Simulation summary

Compound	Case	Method	Remark	Result
isolated neutral W–Pt diatomic system	lowest electronic state found, relative to the separated-atom limit	scalar-relativistic PBE0	not checked against measurements	interaction energy (1 Å apart) 296.7 eV
isolated neutral Co–Ba diatomic system	lowest electronic state found, relative to the separated-atom limit	scalar-relativistic CCSD(T)	not checked against measurements	interaction energy (0.45 Å apart) 3052.4 eV; interaction energy (0.5 Å apart) 2174.1 eV; interaction energy (0.6 Å apart) 1181.7 eV; interaction energy (0.7 Å apart) 693.0 eV; interaction energy (0.8 Å apart) 413.8 eV; interaction energy (0.9 Å apart) 246.0 eV
isolated neutral Br–W diatomic system	lowest electronic state found, relative to the separated-atom limit	scalar-relativistic CCSD(T)	not checked against measurements	interaction energy (0.6 Å apart) 1599.9 eV; interaction energy (0.7 Å apart) 892.2 eV; interaction energy (0.8 Å apart) 531.3 eV; interaction energy (0.9 Å apart) 329.2 eV; interaction energy (1 Å apart) 208.3 eV
isolated neutral Nb–Ag diatomic system	lowest electronic state found, relative to the separated-atom limit	scalar-relativistic ωB97M-V	not checked against measurements	interaction energy (0.7 Å apart) 945.9 eV; interaction energy (0.8 Å apart) 555.9 eV; interaction energy (0.9 Å apart) 331.1 eV; interaction energy (1 Å apart) 203.0 eV; interaction energy (1.1 Å apart) 127.8 eV; interaction energy (1.2 Å apart) 81.90 eV